Simulation summary

Crystal & Symmetry & System & Functional & Result \\
\hline
tetragonal PbHg2SiP4 & I-4 & - & PET-OMAD-S+D3(BJ) (machine-learned potential) & B0 74 GPa \\
MgFe2Pd9 & I4/mmm & I4/mmm order with 67% unlike pairs & PBEsol & atomic volume 14 Å³/atom \\
tetragonal Ni2SrP2 & I4/mmm & - & rMS-RPBEl & atomic volume 17 Å³/atom \\
Ca6Al2O & Fm-3m & - & PBEsol & E_f -0.7 eV atom⁻¹ \\